an isolated pair of neutral Rb and Mo atoms, lowest electronic state found, relative to the separate atoms
functional: scalar-relativistic ωB97M-V
remark: not checked against measurements
potential energy of interaction with the atoms 0.8 Å apart: 481.6 eV
potential energy of interaction with the atoms 0.9 Å apart: 309.2 eV
potential energy of interaction with the atoms 1 Å apart: 200.0 eV
potential energy of interaction with the atoms 1.1 Å apart: 130.8 eV
potential energy of interaction with the atoms 1.2 Å apart: 86.50 eV
potential energy of interaction with the atoms 1.3 Å apart: 57.59 eV

initially clean Ir(111) after adsorption of 1.3 N atoms per nm², simulation cell with a 0.76 nm² cross-section parallel to the surface
functional: RPBE//r2SCAN+rVV10
remark: r2SCAN+rVV10 missed its lab check on level shifts
electron work function: 5.38 eV
change in work function from the unmodified surface: 0.02 eV

gas-phase reaction SbI3 → SbI2 + I
functional: a collision-limit estimate on r2SCAN-D4//PBE0-D3(BJ)
remark: not checked against measurements
log10 of an upper bound on the high-pressure rate constant in s⁻¹ at 200 °C: -4.8
log10 of an upper bound on the high-pressure rate constant in s⁻¹ at 300 °C: -0.9
log10 of an upper bound on the high-pressure rate constant in s⁻¹ at 400 °C: 1.7

third transition state in the aqueous oxidation of the Ga-P bond of Ga(OH)2(H2O)-PH2 (a cluster model of GaP) by Br2, 3 further explicit waters, etchant at 1 mol/L, multistep oxidation; at this point: Ga-Br forms and P-Br breaks
functional: ωB97M-V/SMD//B3LYP-D4
remark: the vibrations don't confirm a saddle
Wiberg bond index of the Ga–P bond to the leaving group: 0.61
central Ga atomic charge (IAO): 1.16 e
leaving P atom charge (IAO): 0.42 e
Ga-Br Wiberg bond order (forming bond): 0.22

cassiterite (SnO2), Au in an interstitial position
functional: r2SCAN with HSE06 band edges
remark: a lower state may be missing; a further charge may be stable
minimum stable charge state: 0.00 e

Al–Br scission in adsorbed Al(CH3CH(CH2)CH3)3Br yielding surface-bound Al(CH3CH(CH2)CH3)3 and Br fragments on Al/Sc-terminated Al3Sc(111)
functional: r2SCAN+rVV10//rev-vdW-DF2
remark: this method puts whole depositions too far uphill
reaction energy at infinite separation of the adsorbed species: -0.38 eV

anatase TiO2 with 2 La for Ti and 2 interstitial H in 8 formula units, lowest arrangement found, stress-free, space group P-1, the ideal anatase cell's axes a ≤ b
functional: PBEsol on r2SCAN+rVV10 geometries
remark: this method missed its lab check; the anatase cell is partly reconstructed
aa component of the electronic dielectric tensor: 5.52
bb component of the electronic dielectric tensor: 5.12
optical-frequency dielectric constant for E ∥ c: 4.90

the gas-phase reaction BH2N(C(CH3)(NCH3))(CH3) → BH2N(C(CH3)(N))(CH3) + CH3
functional: ωB97M(2)//PBE0-D3(BJ)
remark: not checked against measurements
ΔrH(298 K): 319.0 kJ/mol

Nb(CH3O)2* → Nb(CH3O)* + CH3O* on Si-terminated NbSi2(10-12)
functional: harmonic transition-state theory on rev-vdW-DF2
remark: this method missed its lab check on barriers; the saddle has no imaginary mode on a rigid slab
log10 of the forward rate constant in s⁻¹ at 200 °C: 11.5
log10 of the forward rate constant in s⁻¹ at 300 °C: 11.7
log10 of the forward rate constant in s⁻¹ at 400 °C: 11.9
log10 of the backward rate constant in site⁻¹ s⁻¹ at 300 °C and unit coverages: 8.8

pristine Ru(0001), surface Ru atom (bonded to 9 Ru, and to O and Al of the adsorbate; level with the adsorbate-free surface's top heavy atom) beside intact adsorbed AlMe2(OiPr), adsorbed at a surface density of 0.99 × 10¹⁴ per cm²
functional: PBEsol ΔSCF on r2SCAN+rVV10 geometries
remark: its lab check passed, but had no case like this; at best metastable, as a reacted form is lower
Ru 3d5/2 core-electron binding energy (CEBE) from EF on a scale anchored to one measured line: 279.87 eV
Ru 3d5/2 CLS relative to the substrate component: -0.12 eV

Ni adatom on Si-terminated fluorite NiSi2(311), unreconstructed, termination with the lowest surface energy
functional: r2SCAN + transition-state theory with r2SCAN vibrations
remark: this method missed its lab check on pure metals' adatoms; its lowest form is Ni on Si's site plus Si adatom; which defect holds an off-stoichiometry is unsure; a lower path may exist; a lower form of the defect may exist; this ideal face wouldn't be stable in equilibrium
log10 of the surface mass-transport diffusivity δD (cm³/s) at 100 °C across [0-11], stoichiometric crystal: -45.4
log10 of the surface mass-transport diffusivity δD (cm³/s) at 300 °C across [0-11], stoichiometric crystal: -32.8
log10 of the surface mass-transport diffusivity δD (cm³/s) at 400 °C across [0-11], stoichiometric crystal: -29.4

AlCl3 adsorbed on AlN(10-10), with one F on each top Al and one H on each top N, coverage 1.08 per nm², intact
functional: ωB97M-V//r2SCAN+rVV10
remark: not checked against measurements
energy of adsorption from half an isolated Al2Cl6 molecule: -0.73 eV

half-monolayer (2×1) phase of O in triply coordinated sites on Mo(110), C atom (bonded to 2 H, C and S) of intact adsorbed BuSH, adsorbed at a surface density of 0.89 × 10¹⁴ per cm²
functional: r2SCAN+rVV10
remark: at best metastable, as a reacted form is lower
bond length d(C-H): 1.09 Å
bonded C–C distance: 1.51 Å
bond length d(C-S): 1.83 Å
vertical position with respect to the top non-H surface atom prior to adsorption: 2.4 Å

TiN (100), bare, reaction NMe3 → C3H8N* + H* (by C-H scission, on the surface's metal atoms; NMe3 = trimethylamine), cell footprint 1.16 nm²
functional: rev-vdW-DF2//r2SCAN+rVV10
remark: not checked against measurements
ΔEr for forming the adsorbed products from the non-interacting reactants: -0.03 eV

reaction Co(NH2)(g) → Co(g) + NH2(g)
functional: PBE0-D3(BJ)//ωB97X-D3(BJ)
remark: not checked against measurements
bond dissociation energy at 0 K: 2.71 eV

low-density amorphous InGaZnO4 (5.53 g/cm³), In atom (with a share of the trapped electrons; neighbours O at 2.07, 2.15, 2.25 and 2.50 Å; nearest metal In at 2.86 Å; 2.55 Å from the defect) at interstitial H (charge -1; as a hydroxyl; nearest metals Zn at 2.5 Å, Zn at 2.5 Å, In at 2.6 Å, Ga at 2.7 Å and Ga at 2.9 Å)
functional: r2SCAN meta-GGA
remark: such values missed their lab check, which had only other elements; a learned potential made the glass; metals trap two of the electrons, and in HSE06 such forms are almost never as stable as charge +1
QCC C_Q for In-115: -344 MHz
EFG asymmetry parameter η: 0.64